Calculated properties

Calculations on a neutral selenium-on-sulfur antisite defect (Se_S) in ordered GeS0.5Se0.5 in Pmn21, #31 (+2.4% biaxial strain in the (010) plane of the ordered structure, 32-atom supercell, referenced to the pure elements) with rev-vdW-DF2 yield a formation energy E_f of 0.24 eV.
Calculations on a neutral hydrogen interstitial (H_i) in Hf6O in P-31c, #163 (42-atom host supercell, Hf-rich regime) with GGA-PBEsol yield a formation energy E_f of -0.38 eV.
With r²SCAN, we obtain for a neutral Se vacancy in Pb2SeTe in R-3m (28-atom cell, from the pure elements) (remark: doubtful: it includes the strain energy of another functional's geometry) a formation energy E_f of 2.38 eV.
Calculations on a neutral F interstitial in diamond cubic Si in Fd-3m (32-atom cell, from the pure elements) with WC (remark: doubtful: it includes the strain energy of another functional's geometry) yield a formation energy E_f of -1.54 eV.
With PET-MAD-S 1.6 (machine-learned potential), we obtain for a neutral In vacancy (site 2 of 4) in In4GaAs5 in Cm (30-atom cell, from the pure elements) a formation energy E_f of 3.91 eV.
Calculations on a neutral hydrogen interstitial (H_i) in SnS2 (tin disulfide) in I-42d, #122 (30-atom host supercell, Sn-rich regime) with PET-MAD-S 1.6 (machine-learned potential) (remark: doubtful: it relaxed to a cell whose proportions differ from the given one's by over 8%) yield a formation energy E_f of 0.07 eV.
With r²SCAN, we obtain for a neutral copper-on-selenium antisite defect (Cu_Se) in chalcopyrite copper indium diselenide (32-atom cell, chemical potentials of the pure elements) (remark: doubtful: it includes the strain energy of another functional's geometry) a formation energy E_f of 3.02 eV.
With r²SCAN, we obtain for a neutral sulfur vacancy (V_S) in ordered PbS0.5Se0.5 in R-3m, #166 (28-atom cell, chemical potentials of the pure elements) (remark: doubtful) a formation energy E_f of 2.29 eV.